Computed values

Formula	System	Method	Remark	E_rel of the initial state (ref. neutral DB alone, H2(g) and one hole at the Ge VB edge) [eV]
threefold-coordinated Ge atom bonded to two Ge and one O, close to the HfO2/Ge(001) interface	0.4 Å into the Ge from interface 2, the lower (001) face of Ge against HfO2, total charge +1, reaction: Ge-H + H in a bond of the channel → bare Ge + H2	HISS	one path at one site in one model; an end point may not be fully relaxed; may include a change elsewhere in the stack; the path dips below its start; not checked against measurements	-0.13
Ge dangling bond back-bonded to three Ge atoms near the GeO2/Ge(001) interface	1.5 Å into the Ge from interface 2, total charge +1, reaction: Ge-H + H in a bond of the channel → bare Ge + H2	r2SCAN	one path at one site in one model; an end point may not be fully relaxed; not checked against measurements	0.41